* GaN(0001), with H on three in four of the top Ga atoms, recoil ejection of N from the surface, nitrogen at a depth of 2.31 Å from the slab's highest atom, attached through 4 N–Ga bonds, recoiling perpendicularly outward, 0 K, 1.05 nm² cell: DFT-r2SCAN mean length of its N-Ga bonds to the surface before the kick 1.95 Å, Bader charge on the kicked N atom before the kick -1.58 e, avg. Bader charge (bonded Ga neighbors, pre-kick) 1.50 e